With GGA-PBEsol, we obtain for tetragonal ordered In0.25Al0.75As (I4/mmm, no. 139) a cell volume per atom of 19 A^3/atom.
Calculations on rhombohedral NiCoO2 (R-3m, no. 166) with GGA-PBEsol (remark: not the ground state) yield a DOS near E_F (about ±0.4 eV) of 1.132 states/eV per atom, a spin polarization around the Fermi energy of -46.95 % and a largest local magnetic moment (spin contribution) of 2.258 μ_B.
Calculations on the (11-20) surface of nickeline (NiAs) (P63/mmc) (5.4 Å film) with DFT-LDA yield a DOS near E_F (about ±0.4 eV) of 0.647 states/eV per atom.
Calculations on tetragonal ordered In0.5Al0.125Ga0.375Sb (I-4m2, no. 119) with PET-MAD-S 1.6+D3(BJ) (machine-learned potential) yield a cell volume per atom of 31 A^3/atom.
With PET-OMat-S (machine-learned potential), we obtain for SnPtSe4 (Imma) a formation energy of -0.4 eV per atom.
With GGA-PBEsol, we obtain for the (100) facet of orthorhombic PdSeS (Pca21, no. 29) (d_slab = 11.4 Å) a surface energy per unit area of 0.8 J m⁻².
Calculations on orthorhombic ordered Al0.75In0.25Sb0.5As0.5 (Cmm2, no. 35) with r2SCAN meta-GGA yield a formation energy of -0.4 eV per atom.
With GGA-PBEsol, we obtain for the (0001) facet of hexagonal Co3Si (P63/mmc, no. 194) (d_slab = 5.9 Å) a net magnetization of 0.9 μ_B/atom.